Computed values

FeSeS (space group P2₁2₁2), (2+2) SL by PET-OMat-S (machine-learned potential) => compression modulus 128 GPa
B₃N₂P (space group I-4m2) by DFT (PBEsol) => compression modulus 275 GPa
cassiterite (tin(IV) oxide), initial symmetry Pnnm by DFT (PBEsol) => compression modulus 192 GPa; vs experiment: bulk modulus 212.3 GPa (cassiterite (rutile structure), 298 K, adiabatic)
cubic perovskite potassium magnesium hydride by DFT (PBEsol) => compression modulus 37 GPa